Calculated properties

With PBEsol, we obtain for Sc6InN7 in R-3m (+3% biaxial strain in the (0001) plane) a lattice constant a of 3.284 Å, a unit cell dimension c of 53.56 Å, a density of 4.807 g/cc, a mean NN distance of 2.277 Å, a minimum distance from Sc to its nearest neighbors of 2.253 Å and a longest Sc–neighbour distance in the first coordination sphere of 2.285 Å. When CoSi2 (Fm-3m) is measured, a = 5.356 Å (CaF2 structure, 298 K) and the density is 4.92 g/cm³ (CaF2 type). Calculations on CaF2-type CoSi₂ with PBE yield a lattice constant a of 5.360 Å, a density of 4.965 g/cc, a mean NN distance of 2.321 Å and a minimum distance from Co to any other atom of 2.321 Å. Calculations on Sr2FeCuO6 in Fm-3m (+1.2% uniaxial strain along [111]) with PBEsol yield a lattice constant a of 7.626 Å, a density of 5.851 g/cc, a mean NN distance of 2.033 Å, a minimum distance from Sr to its nearest neighbors of 2.683 Å and a longest Sr–neighbour distance in the first coordination sphere of 2.716 Å. Calculations on rhombohedral FePd in R-3m with PBE yield a lattice constant a of 2.716 Å, a unit cell dimension c of 13.06 Å, a density of 9.691 g/cc and a mean NN distance of 2.682 Å. With PBEsol, we obtain for rhombohedral InGa₆P₂Sb₅ in R3m a lattice constant a of 4.231 Å, a unit cell dimension c of 72.81 Å, a density of 5.313 g/cc and a mean NN distance of 2.545 Å. Experimentally, unstrained AlN (wurtzite, P63mc) has a = 3.112, c = 4.982 Å and a density of 3.26 g/cm³ (300 K). Calculations on AlN (-1% biaxial strain parallel to (0001)) with PBE yield a lattice constant a of 3.097 Å, a unit cell dimension c of 5.043 Å, a density of 3.249 g/cc, a mean NN distance of 1.890 Å, a minimum distance from N to its nearest neighbors of 1.890 Å and a longest N–neighbour distance in the first coordination sphere of 1.910 Å. Calculations on orthorhombic WMo₂Si₆ in C222 (+1.5% biaxial strain parallel to (010)) with PBEsol yield a lattice constant a of 4.648 Å, a unit-cell parameter b of 7.872 Å, a unit cell dimension c of 6.680 Å, a density of 7.396 g/cc, a mean NN distance of 2.581 Å and a minimum distance from W to its nearest neighbors of 2.606 Å. With PBEsol, we obtain for monoclinic ordered Hf₀.₅Ti₀.₅Si in P2₁/m (+0.8% biaxial strain parallel to (001)) a lattice constant a of 5.139 Å, a unit-cell parameter b of 3.714 Å, a unit cell dimension c of 6.629 Å, a density of 7.417 g/cc, a mean NN distance of 2.529 Å and a minimum distance from Ti to its nearest neighbors of 2.586 Å.